Simulation summary

When the reaction O-H* + Hf(MeCp)2Me2 → O-Hf(MeCp)2Me* + CH4 (Hf(MeCp)2Me2 = dimethylbis(methylcyclopentadienyl)hafnium) at a full inhibitor layer of acetic acid (bound by AcOH + OH* → C2H3O2* + H2O; 3.4 per nm²), less one molecule per cell, on a-SiO$_{2}$ with a surface OH coverage of 4.1 per nm² (in-plane cell area 1.45 nm², pressure of the gas 10 Pa) is calculated with transition-state theory on r2SCAN+rVV10 (remark: not checked against measurements; an unconfirmed saddle; one patch of a glass that a learned potential made; the slab has a lower form; with estimated vibrations), the Arrhenius activation energy of the reaction from the adsorbed state (250 °C) is 0.65 eV, the log10 of the prefactor of the reaction from the adsorbed state in s⁻¹ (250 °C) is 11.2, the log10 of the rate constant of the reaction from the adsorbed state in s⁻¹ (250 °C) is 5.0, the log10 of the reverse rate constant in s⁻¹ (250 °C) is -11.8 and the log10 of the reaction probability per collision (250 °C) is -6.8.